compound, space group, method, remark, alloy formation enthalpy from the P4mm parent compounds KNaCd₂Bi₂ and KNaCd₂As₂ [meV per atom]
As3 Bi1 Cd4 K2 Na2, I4mm, hybrid DFT (HSE06), doubtful: it includes the strain energy of another functional's geometry, 18.08